Computed values

| compound | space group | system | lab value | theory | calculated smallest direct gap [eV] |
|---|---|---|---|---|---|
| Mo4Y2O15 | P21/c, no. 14 | - | - | DFT-PBE | 3.40 |
| β-K2SO4-type Ba2SiO4 | - | using the r²SCAN-relaxed structure | - | r2SCANh | 6.24 |
| CaTaO2N | Pmc21 | - | CaTaO2N (perovskite, Pnma): band gap 2.4 eV | rVV10 | 1.75 |
| ZnSe | - | - | band gap 2.7 eV (p-type) | RPBE | 1.17 |